Ga2SSe2 [Cc]; PET-OMAD-S+D3(BJ) (machine-learned potential) (remark: without LO-TO splitting); top optical phonon: 383 cm⁻¹